Computed values

Task: estimate the GGA-PBEsol result for the Ag-doped Σ17(530)[001] symmetric tilt grain boundary in bcc Mo (1.15 solute atoms per nm²) (remark: the same calculation in r2SCAN missed its lab check).
Answer: impurity segregation energy at its preferred segregation site, relative to its preferred site in bulk molybdenum (negative if bound) -0.83 eV

Q: What does RPBE give for diffusion of Al along the Mo(110)–β-Si3N4(0001) coincidence boundary (matched at 15:2 surface cells, rotated by 19.5°, Si3N4 strained by 3.6% and 1.5%) (remark: the same calculation in r2SCAN missed its lab check; an idealized interface)?
A: The ΔE for moving the solute from its most stable bulk Mo site to the segregation site (negative = downhill) is -0.34 eV.